BaSrCdMoO6 in P21, (001) slab, against: GaAs | band alignment (HSE06, as a correction to r²SCAN+rVV10) (remark: from the mean of two faces 2.3 eV apart; about 0.5 eV less on a face of like energy) | lower of the HSE06 electron and hole injection barriers from GaAs 0.61 eV
GaSe in P-6m2, (0001) surface | band alignment (HSE06, as a correction to r²SCAN+rVV10) | lower of the HSE06 electron and hole injection barriers from GaAs -0.02 eV | HSE06 valence band offset (hole barrier) from GaAs at the most stable surface 0.22 eV | E_CBM − E_CBM(GaAs) for the most stable facet in HSE06 -0.02 eV